Simulation summary

Crystal  Symmetry  Functional  Average volume per atom [Å^3/atom]
YSc3O8  Cm  DFT-HSE06  11
AuLiSi₂  No. 187  SOGGA  28